| crystal | space group | theory | remark | mixing energy relative to Ga₂AlSb₃ and Ga₂AlAs₃ in the Cm structure [meV/atom] |
|---|---|---|---|---|
| monoclinic AlGa₂SbAs₂ | Cm, #8 | r2SCAN | doubtful: it includes the strain energy of another functional's geometry | 21.50 |